Calculated properties

PET-OMat-S (machine-learned potential) run on Nb4CrSi3(101) surface [I4/mcm, #140], 4.4 Å film finished: γ_surf = 2.17 J/m^2
rVV10 run on In8Te2Se3S3 [Cm, #8], atomically thin sheet, 2 layers finished: hole effective mass m_h* harmonically averaged over directions = 1.867 m_e
HSE06 run on In4Ga2AlAs7 [Cm], neutral As vacancy (site 1 of 7), 42-atom cell, from the pure elements (remark: doubtful: it includes the strain energy of another functional's geometry) finished: E_f = 2.94 eV
PBEsol run on distrontium cuprate [Immm, #71], Se_O center (next to 2 Cu), 1 in 15 finished: energy of substitution = 3.89 eV
r²SCAN+D3(BJ) run on HfZr3S4Se4 [P3, #143], Sb_S center (next to 1 Hf and 2 Zr), 1 in 12 finished: total magnetization of the cell = 1 μB, maximum atom-resolved spin moment = 0.304 μB
optPBE-vdW run on Sr2NiO3Cl, (100)-oriented film, about 8 Å thick finished: E_vac − E_CBM = 4.82 eV
PBEsol run on BiGaSe3 [P21/m], (010) surface, 7.8 Å film (remark: doubtful: the cells may differ in a second way, such as a distortion that only some of them made, so their differences needn't come from the stated change) finished: γ_surf = 0.28 J/m^2
HSE06 run on YAlSn2 [P4/mmm, #123], neutral V_Sn center, 32-atom cell finished: near-Fermi-level density of states (DOS, window half-width ≈ 0.4 eV) = 0.412 states/eV per atom
HISS run on HfSnS2Te2 [P3m1, #156], neutral V_S center (site 1 of 4), 36-atom cell finished: near-Fermi-level density of states (DOS, window half-width ≈ 0.4 eV) = 0.305 states/eV per atom
BEEF-vdW run on HfAu2Al(10-10) surface [P63/mmc, #194], 11.4 Å film finished: calculated band gap E_g = 0.00 eV
vdW-DF run on ZrTi2VN4 [F222], neutral Ti vacancy (site 2 of 2), 32-atom cell finished: near-Fermi-level density of states (DOS, window half-width ≈ 0.4 eV) = 0.407 states/eV per atom, near-E_F spin polarization = 1.52 %, total magnetization of the cell = 0.488 μB, maximum atom-resolved spin moment = 1.609 μB
HSE06 run on Mg5Pt3(101) surface [I4/mcm, #140], 7.0 Å film finished: calculated band gap E_g = 0.00 eV
HSE06+D3(BJ) run on Ge4TeS3Se4 [P1] finished: calculated band gap E_g = 1.65 eV
r2SCAN run on CuAlSeTe [Cc], Sb substituting for Te, 1 in 8 finished: calculated max. energy gap near E_F = 1.459 eV, calculated occupied-unoccupied gap = 0.000 eV
PBEsol run on ZrTiMoPd [F-43m, #216], neutral V_Mo center, 32-atom cell, from the pure elements finished: E_f = 1.02 eV
r2SCAN run on Zn25Cd2 [C2/m, #12], close pair finished: near-Fermi-level density of states (DOS, window half-width ≈ 0.4 eV) = 0.195 states/eV per atom, E_int of the pair (< 0 for attraction) = 0.012 eV
HSE06 run on Sc5Te2 [Cmcm], neutral Sc vacancy (site 2 of 5), 28-atom cell, Sc-rich (remark: doubtful: it includes the strain energy of another functional's geometry) finished: E_f = 0.20 eV
mBEEF run on Sc2Al3Ge2, (100)-oriented film, about 10 Å thick (on the ordered crystal's own axes), with Ga for the outermost Al finished: calculated band gap E_g = 0.00 eV
WC run on ZrI2, Br substituting for I (site 1 of 2) in a sheet, 1 in 24 (remark: doubtful) finished: E_vac − E_CBM = 3.48 eV
HISS+SOC run on Cs2TeCl4I2(101) surface [I4/mmm, #139], 12.5 Å film finished: E_vac − E_CBM = 3.55 eV
HSE06 run on Sr5Ca2 [C2/m] (remark: doubtful: it includes the strain energy of another functional's geometry) finished: enthalpy of formation = 0.01 eV atom⁻¹
r2SCAN run on cobalt distannide [I4/mcm, #140], Nb_Sn center, 25% Nb finished: unit-cell parameter a = 6.174 angstrom, c lattice constant = 5.440 angstrom, average distance from the dopant site to its 15 nearest neighbors = 3.098 angstrom, ΔV_atom/V_atom = -4.130 %
rev-vdW-DF2 run on Sc2Sb2Se3Te3 [Cm], sheet, 2 layers (remark: doubtful) finished: VBM depth below vacuum = 4.34 eV
r2SCAN run on Pd5HgP [P4/mmm], Au substituting for Hg, 1 in 4 finished: near-Fermi-level density of states (DOS, window half-width ≈ 0.4 eV) = 0.418 states/eV per atom